{"compound": "Sr2CdO3", "space_group": "Immm", "method": "r2SCAN meta-GGA", "average volume per atom [Å3/atom]": 16}